First-principles data

Within ωB97M-V//r2SCAN+rVV10, the etch step (*O)3SiF + H(g) → (*O)2SiF• + *OH (H• breaking the Si-O back bond, from the O side) on amorphous SiO<sub>2</sub> surface bearing 4.1 OH per square nanometre (site with one Si atom initially bonded to one F (1.58 Å) and three O (1.60, 1.61, 1.63 Å), 1.45 nm² surface cell) (remark: not checked against measurements; one patch of a glass that a learned potential made; one site of one small amorphous model; the reference surface relaxed to a lower form; the surface is metastable, as it has a lower form) is found to have a ΔE<sub>ads</sub> before reaction (negative if bound) of 0.05 eV and a reaction energy from the separated reactants to the product of -0.11 eV. The reaction SiHCl3(g) → SiHCl2* + Cl* (dissociative adsorption; the two halves go to the two atoms of one dimer) at whichever two nearby dimer atoms give the lowest path (bare Si and bare Si) on 2×1 reconstruction of the clean Si(001) surface (in-plane supercell area 2.36 nm²) was studied in r2SCAN+rVV10 (remark: not checked against measurements), where its adsorption energy of the reactant before it reacts (negative values mean binding) equals -0.40 eV and its reaction energy relative to the separated reactants equals -2.44 eV.